First-principles data

formula & symmetry & case & method & remark & result \\
\hline
amorphous In-Ga oxide (In:Ga = 1:2) & - & O atom (of a hydroxyl; neighbours Ga at 1.96 Å (which has 5 O), In at 2.18 Å (6 O), In at 2.60 Å (4 O); H at 0.979 Å; 0.98 Å from the defect) at interstitial H (charge -1; as a hydroxyl; nearest metals Ga at 2.5 Å, In at 2.7 Å, Ga at 3.1 Å, In at 3.2 Å and Ga at 3.2 Å) & HSE06 ΔSCF on r2SCAN geometries & a learned potential made the glass; the structure isn't a minimum in HSE06; metals trap two of the electrons, and in HSE06 such forms are almost never as stable as charge +1; includes a lasting rearrangement of the glass; without the cell's charged background, about 0.2 eV higher per unit of positive charge & O 1s chemical shift in binding energy, referenced to the average of all O sites in the defect-free film 0.72 eV \\
hexagonal MoP (molybdenum phosphide) & No. 187 & suspended (11-20)-oriented film, 0.65 nm in thickness,, 4 atomic layers, with 5.6 H atoms/nm² adsorbed in an ordered layer on the top face, 300 K, current along [1-100] & PBEsol on rescaled r2SCAN geometries & not checked against measurements; functionals differ widely on its moments & Sharvin conductance per width G_Sh/W at a Fermi-level offset of -0.2 eV 2.56 G₀/nm; Sharvin conductance per width G_Sh/W at a Fermi-level offset of -0.1 eV 3.05 G₀/nm; Sharvin conductance per width G_Sh/W at a Fermi-level offset of +0.1 eV 2.65 G₀/nm; Sharvin conductance per width G_Sh/W at a Fermi-level offset of +0.2 eV 3.54 G₀/nm \\
zinc-blende indium phosphide & - & In on the P site, charge -1, spin 1/2, about Cs symmetry, nucleus: P with 4 In at 2.54 to 2.57 Å, 4.32 Å from the atom with the most spin & r2SCAN on HSE06 geometries & - & N↑ − N↓ in the atom's Voronoi cell 0.039 electrons \\
α-cristobalite SiO2(101) slab bearing 4.9 single silanols (≡Si-OH) per square nanometer of surface & - & band of the O-H stretch of OH bonded to Hf (the 2nd highest in wavenumber of 3 such; one mode per cell) at the reacting site after the step O-HfCl(OH)2* + H2O → O-Hf(OH)3* + HCl (earlier: HfCl4 binds at O-H and loses Cl as HCl, then H2O replaces the grafted group's Cl with OH, releasing HCl (twice)), 1.6 nm² cell & PBEsol & not checked against measurements; the product may have lower forms & absolute IR intensity A per cell (E-field perpendicular to the surface) 1.0 km/mol \\